## Mg6SeTe5 [Cmmm], +2.4% biaxial strain in the (001) plane, other dimensions held
r²SCAN results
lowest Γ-point phonon frequency excluding acoustic modes (imaginary reported as negative): -96.83 cm⁻¹